With vdW-DF3-opt1, we obtain for the (1 0 0) surface plane of Mo2TaSi6 (C2/m) (17.8 Å film) (remark: doubtful: it includes the strain energy of another functional's geometry) a specific surface energy of 2.65 J/m^2.
With DFT-r2SCAN, we obtain for zinc substituting for nickel in NiPd2Co (Cmmm) (1 in 8) (remark: doubtful: the cell isn't fully relaxed) a mean density of states in a window of roughly ±0.4 eV centred on EF of 0.888 states/eV per atom, a degree of spin polarisation around EF of -68.59 %, a total spin magnetic moment of the cell of 27.79 μB and a maximum spin magnetic moment on a single atom of 2.215 μB.
Calculations on the (1 1 0) surface plane of Ga2SiS (I-42d) (9.8 Å film) with DFT-PBEsol yield a specific surface energy of 0.73 J/m^2.
Calculations on a (110) slab of AlCuPtMn (about 11 Å thick, with In for the outermost Al) with DFT-PBEsol yield a total magnetic moment per atom of 0.97 μB/atom.
With r2SCAN+D3(BJ), we obtain for scandium substituting for copper in CuSiO3 (copper(II) metasilicate) (Pmma) (25% Sc) (remark: not the ground state) a cell parameter a of 9.025 Å, a unit-cell edge length b of 2.853 Å, a lattice parameter c of 4.637 Å, a ⟨dNN⟩ (dopant site, 4-fold coordination) of 2.013 Å and a lattice volume change on a per-atom basis of 4.803 %.
With DFT-PBEsol, we obtain for gadolinium substituting for barium in scheelite-type barium tungsten oxide (1 in 4) a cell parameter a of 5.510 Å, a lattice parameter c of 12.08 Å, a ⟨dNN⟩ (dopant site, 8-fold coordination) of 2.485 Å and a lattice volume change on a per-atom basis of -7.008 %.
With DFT-HSE06, we obtain for calcium substituting for copper in stannite CdCu2GeTe4 (1 in 8) a calculated energy separation between the highest filled and lowest empty states of 0.000 eV.
Calculations on SnInCu (F-43m) with DFT-PBEsol yield a second-order elastic constant C44 of 22.33 GPa, a Poisson's ratio (Hill) of 0.346, a longitudinal sound speed in the polycrystalline material of 3.700 km/s, an isotropic aggregate VS of 1.797 km/s and a Debye temperature from elastic constants of 218.0 K.
With DFT-r2SCAN, we obtain for the (0 1 0) surface plane of Ag2SiTe3 (Cc) (19.9 Å film) an ionisation energy of 5.18 eV.
Calculations on a 2D slab of MoTiSe4 (Cm) (3 layers) with DFT (LDA) yield a mean density of states in a window of roughly ±0.2 eV centred on EF of 0.581 states/eV per atom.
Calculations on the (0 1 0) surface plane of GaIn3PAs3 (Cm) (6.3 Å film) with DFT-HSE06 yield a nearest-neighbor distance averaged over all atoms of 2.508 Å, a film thickness measured between the outermost atomic centers of 4.851 Å and a separation of the closest pair of atoms of 2.330 Å.
Calculations on silver substituting for nickel (next to 2 Co, 8 Fe and 2 Ni) in Ni3CoFe4 (I4/mmm) (1 in 12) with DFT-PBEsol yield a substitution energy E_sub of 1.41 eV.